compound, symmetry, functional, bulk modulus [GPa]
GdYCuO4, Cmcm, MACE-MPA-0 (machine-learned potential), 151